Computed values

## Ca3BCNCl2 (space group #62)
r2SCAN results
electrons per atom (filled shells, Cl 3p): 5.8
band centre from the valence band top (filled shells, Cl 3p): -4.72 eV

## LaPt2Zn9 (space group #141)
r2SCAN results
electrons per atom (filled shells, Zn 3d): 10
band centre from the Fermi level (filled shells, Zn 3d): -7.47 eV

## C12H14B2F8N2 (space group #14)
r2SCAN+rVV10 results
electrons per atom (filled shells, C 2p): 2.9
band centre from the valence band top (filled shells, C 2p): -4.26 eV
electrons per atom (filled shells, H 1s): 0.7
band centre from the valence band top (filled shells, H 1s): -5.05 eV
electrons per atom (filled shells, B 2p): 0.8
band centre from the valence band top (filled shells, B 2p): -5.28 eV

## YNi4In6 (space group #121)
r2SCAN results
electrons per atom (filled shells, Y 4d): 2.1
band centre from the Fermi level (filled shells, Y 4d): -2.32 eV
electrons per atom (filled shells, Ni 3d): 8.9
band centre from the Fermi level (filled shells, Ni 3d): -1.77 eV
electrons per atom (filled shells, In 5s): 1.2
band centre from the Fermi level (filled shells, In 5s): -5.60 eV

## Ba2RhAgIn6 (space group #164)
r2SCAN results
electrons per atom (filled shells, In 5s): 1.3
band centre from the Fermi level (filled shells, In 5s): -5.29 eV
electrons per atom (filled shells, In 5p): 2.2
band centre from the Fermi level (filled shells, In 5p): -2.30 eV

## CsCdMnCl5 (space group C2/c)
r2SCAN+U+rVV10 results
electrons per atom (filled shells, Cs 5p): 6.0
band centre from the valence band top (filled shells, Cs 5p): -6.05 eV
electrons per atom (filled shells, Cd 4d): 10
band centre from the valence band top (filled shells, Cd 4d): -6.86 eV
electrons per atom (filled shells, Mn 3d): 5.2
band centre from the valence band top (filled shells, Mn 3d): -2.34 eV

## C6H10FNO4 (space group #2)
r2SCAN+rVV10 results
electrons per atom (filled shells, N 2p): 3.8
band centre from the valence band top (filled shells, N 2p): -4.63 eV
electrons per atom (filled shells, F 2p): 5.3
band centre from the valence band top (filled shells, F 2p): -4.54 eV

## Ti4WGa3 (space group I4/mmm)
r2SCAN results
electrons per atom (filled shells, Ga 4p): 2.5
band centre from the Fermi level (filled shells, Ga 4p): -3.31 eV

## C10H10FNO3S (space group #2)
r2SCAN+rVV10 results
electrons per atom (filled shells, C 2p): 2.7
band centre from the valence band top (filled shells, C 2p): -5.15 eV
electrons per atom (filled shells, H 1s): 0.6
band centre from the valence band top (filled shells, H 1s): -5.65 eV
electrons per atom (filled shells, O 2p): 4.7
band centre from the valence band top (filled shells, O 2p): -3.41 eV

## CuCrTiS4 (space group #62)
r2SCAN results
electrons per atom (filled shells, Cu 3d): 9.6
band centre from the valence band top (filled shells, Cu 3d): -2.51 eV
electrons per atom (filled shells, Cr 3d): 4.7
band centre from the valence band top (filled shells, Cr 3d): -2.58 eV
electrons per atom (filled shells, Ti 3d): 2.6
band centre from the valence band top (filled shells, Ti 3d): -3.06 eV

## Sr3CoIrO6 (space group #15)
r2SCAN+U results
electrons per atom (filled shells, Co 3d): 7.2
band centre from the valence band top (filled shells, Co 3d): -3.86 eV
electrons per atom (filled shells, Ir 5d): 6.7
band centre from the valence band top (filled shells, Ir 5d): -3.51 eV
electrons per atom (filled shells, O 2p): 5.2
band centre from the valence band top (filled shells, O 2p): -3.53 eV

## Ni2FeTi3(PO4)6 (space group #146)
r2SCAN+U results
electrons per atom (filled shells, P 3p): 1.0
band centre from the valence band top (filled shells, P 3p): -7.90 eV
electrons per atom (filled shells, O 2p): 5.0
band centre from the valence band top (filled shells, O 2p): -5.68 eV